formula	symmetry	functional	remark	result
DyTh3Pd12	P4/mmm	DFT (r2SCAN)	-	width of the transparency window above the lowest plasmon 0.20 eV; hyperbolic bandwidth 0.00 eV; chroma 2; L* 77; CIELAB a* 1; yellowness (b*) -2
Ge₂Se₃	R3̄m, No. 166	r2SCAN+D4	without scattering by electrons; metallic, and in good metals electrons carry most of the heat; the lattice part leaves out scattering by electrons, so may be too high	aa component of the lattice thermal conductivity tensor at room temperature (BTE with r2SCAN force constants) 3.81 W/(m·K); lattice thermal conductivity along the b axis at room temperature (BTE, r2SCAN) 3.81 W/(m·K); c-axis lattice thermal conductivity at room temperature from the Boltzmann transport equation with r2SCAN 0.68 W/(m·K); isotropic average of the lattice thermal conductivity tensor at room temperature without isotopic disorder (phonon Boltzmann equation, r2SCAN meta-GGA) 2.80 W/(m·K); κ_lat along the highest-conductivity axis (T = 300 K, r2SCAN+rVV10) 3.8 W/(m·K)